{"compound": "monoclinic ZnRuSr2O6", "space_group": "C2/m, No. 12", "method": "BLYP+U", "net magnetic moment μ [Bohr magnetons per atom]": 0.2}